DFT results

r²SCAN gives the (311) surface of HfZrMo4 (F-43m) (remark: on the first side of (311), next to Mo) a r²SCAN transition state energy for dissociative chemisorption of H2 of -0.53 eV.